DFT results

| Crystal | Symmetry | Case | Method | Result | experiment |
|---|---|---|---|---|---|
| YZrPt4Al2 | P-6m2 | - | v2-sregTM | DOS within ~0.2 eV of EF 0.568 states/eV per atom | - |
| Y3Ir2Au | P4/mmm | - | r2SCAN+D3(BJ)-ATM | DOS within ~0.2 eV of EF 0.484 states/eV per atom | - |
| SrPt2Hg3 | P6/mmm | - | BLYP | DOS within ~0.2 eV of EF 0.410 states/eV per atom | - |
| Nb3Ru4Ag | I4/mmm | - | DFT-HSE06 | DOS within ~0.2 eV of EF 0.171 states/eV per atom | - |
| MnCo2Pd | P4mm | pressure: 9 GPa | PBEsol+SOC | DOS within ~0.2 eV of EF 0.767 states/eV per atom; highest spin moment of any atom 3.413 μ_B; maximum absolute site-resolved orbital moment m_orb 0.080 μ_B | - |
| Pt3Rh | Pm-3m | at the lattice parameters of Mn3Rh | DFT (LDA) | DOS within ~0.2 eV of EF 1.087 states/eV per atom; ⟨vF⟩ 5.660 10⁵ m/s | - |
| HfTaTi2N4 | Cmmm | - | DFT-PBEsol | DOS within ~0.2 eV of EF 0.414 states/eV per atom; modulus of rigidity (Hill average) 184.0 GPa; E_Hill 460.5 GPa; polycrystalline Poisson's ratio ν (Hill average) 0.251; aggregate compressional wave velocity VP 7.293 km/s; polycrystalline shear wave velocity 4.204 km/s | - |
| Cu2HgGeTe2SSe | Cm | - | r2SCAN+SOC | DOS within ~0.2 eV of EF 0.052 states/eV per atom | - |
| MgIn2 | Cmmm | - | HISS | DOS within ~0.2 eV of EF 0.349 states/eV per atom | - |
| YZnNiSn2 | I-4m2 | - | WC | DOS within ~0.2 eV of EF 0.247 states/eV per atom | - |
| ZrNi6Al | P4/mmm | at 16 GPa | WC | DOS within ~0.2 eV of EF 0.683 states/eV per atom | - |
| Nb3Ru | Immm | - | DFT-r2SCAN | DOS within ~0.2 eV of EF 0.578 states/eV per atom; ⟨vF⟩ 5.386 10⁵ m/s; direction-averaged ωp 5.959 eV; direction-averaged resistivity scaling figure of merit (ρ0λ) 9.725 10⁻¹⁶ Ω m²; energy relative to the P4/mmm phase 17.64 meV atom⁻¹ | - |
| InGa3BAs5 | R3m | - | DFT-PBEsol | DOS within ~0.2 eV of EF 0.033 states/eV per atom | - |
| PdIn2 | P4/nmm | - | DFT-HSE06 | DOS within ~0.2 eV of EF 0.214 states/eV per atom | - |
| TaW5 | Cmmm | - | vdW-DF3-opt2 | DOS within ~0.2 eV of EF 0.391 states/eV per atom | - |
| Nb5Pt | Cmmm | - | MVS | DOS within ~0.2 eV of EF 0.783 states/eV per atom | - |
| PbSiGe2 | C2/m | ε = +3% along [010], all other strain components zero | optPBE-vdW | DOS within ~0.2 eV of EF 0.080 states/eV per atom | - |
| L12 MnPt3 | Pm-3m | - | SCAN | DOS within ~0.2 eV of EF 0.634 states/eV per atom; ⟨vF⟩ 5.124 10⁵ m/s; DOS spin polarization near EF 30.89 %; highest spin moment of any atom 4.008 μ_B | ordered moment = 3.72 μB (for Mn, Mn site, incompletely ordered alloy, polarized neutron diffraction) |
| BaPtZnGa2 | I-4m2 | - | DFT-r2SCAN | DOS within ~0.2 eV of EF 0.561 states/eV per atom; direction-averaged ωp 4.725 eV; intraband plasma frequency ωp (E ∥ ab) 4.986 eV; c-axis unscreened plasma energy 4.152 eV; direction-averaged resistivity scaling figure of merit (ρ0λ) 15.89 10⁻¹⁶ Ω m²; ρ0λ within the basal plane 13.78 10⁻¹⁶ Ω m² | - |
| Au5Sn | R32 | pressure: 10 GPa | DFT-r2SCAN | DOS within ~0.2 eV of EF 0.246 states/eV per atom | - |
| ZrTaMo2 | Fm-3m | on the lattice of ZrTaNb2 | LDA (VWN) | DOS within ~0.2 eV of EF 1.362 states/eV per atom; ⟨vF⟩ 4.723 10⁵ m/s | - |
| BaNi3 | R-3m | - | PBEsol+U | DOS within ~0.2 eV of EF 0.930 states/eV per atom; ⟨vF⟩ 2.714 10⁵ m/s | - |
| L21 TaRu2Al | - | - | BLYP | DOS within ~0.2 eV of EF 0.031 states/eV per atom | - |
| Y2ZrIr3 | P-3m1 | - | N12 | DOS within ~0.2 eV of EF 0.658 states/eV per atom | - |